The (0001) surface of HfTi2C2 (R-3m) was studied in r2SCAN, where its E_surf equals 1.79 J m-2. Within r2SCAN+rVV10, the (100) surface of NbZrTe₈ (No. 124) is found to have an E_surf of 0.33 J m-2. Within r2SCAN, the (102) surface of chalcopyrite AlLiTe₂ is found to have an E_surf of 0.42 J m-2. Within r2SCAN, the (11-2) surface of ZrLa₂CaO₆ (No. 4) is found to have an E_surf of 1.08 J m-2.